When ThPo2Br2 (C2/m, monoclinic) (absolute temperature 300 K) is calculated with r²SCAN+rVV10, the median group velocity v_g of the heat carriers in the most thermally resistive direction is 0.72 km s⁻¹ and the median lifetime of phonons carrying heat along the worst-conducting direction is 12 ps.
When Hf3Cu4Si2 (P-62m) is calculated with PBEsol with spin–orbit coupling, the energy below which phonons contribute half of the electrical resistivity at 77 K is 14 meV.
When Li2AgPb (F-43m, cubic) is calculated with PBEsol with spin–orbit coupling, the free-carrier plasma frequency is 5.7 eV, the v_F,rms is 0.91 ×10⁶ m/s, the total DOS at the Fermi level (both spins) is 0.27 per eV per atom, the electron–phonon coupling constant λ is 0.48, the transport electron-phonon coupling constant is 0.46 and the energy below which phonons contribute 50% of the transport coupling constant λ_tr is 7.2 meV.
We ran r²SCAN on SrCaO2 (I41/amd) and found that its E_above_hull is 35 meV/atom, its cohesive energy is 5.45 eV/atom and its density is 4.27 g/cm^3.
We ran r²SCAN+U on Ba2FeNbO6 (Fm-3m, cubic) (absolute temperature 300 K) and found that its cubic anharmonic force as a percentage of the harmonic force at classical thermal displacements is 15, its 100 × τ_4ph⁻¹/τ_total⁻¹ for heat-carrying modes is 9 and its coherence contribution to lattice thermal conductivity in percent is 9.
When BaSr2Si3O9 (P-1, triclinic) is calculated with r²SCAN (remark: without LO-TO splitting), the maximum zone-center phonon frequency (no LO-TO splitting) is 1045 1/cm.
We ran r²SCAN+rVV10 and r²SCAN on CdInSbTe (R3m, rhombohedral) and found that its elastic stiffness constant C11 is 72.5 GPa, its elastic stiffness constant C12 is 31.7 GPa, its elastic stiffness constant C13 is 27.7 GPa, its elastic stiffness constant C33 is 78.0 GPa, its elastic stiffness constant C44 is 15.3 GPa and its elastic stiffness constant C14 is -6.1 GPa.
When NiPtO4 (Cmmm, orthorhombic) (absolute temperature 300 K) is calculated with r²SCAN+U, the median speed of heat-carrying phonons along the highest-κ direction is 3.1 km s⁻¹ and the median τ_ph (heat carriers, highest-κ direction) is 18 ps.